DFT results

| Compound | Symmetry | Theory | Result |
|---|---|---|---|
| SrRhPdSn<sub>2</sub> | P4/nmm, no. 129 | r2SCAN | plasma energy 4.30 eV; rms electron group velocity at E<sub>F</sub> 6.70 ×10⁵ m/s; bulk resistivity × electron mean free path 18.7 ×10⁻¹⁶ Ω m²; min. plasma freq. 3.39 eV; ω<sub>p</sub>,max 4.68 eV; resistivity × MFP along the best axis 15.3 ×10⁻¹⁶ Ω m² |
| Ba<sub>3</sub>Rh<sub>2</sub>Ga<sub>9</sub> | Immm, no. 71 | r2SCAN | volume per atom 22.6 Å3/atom |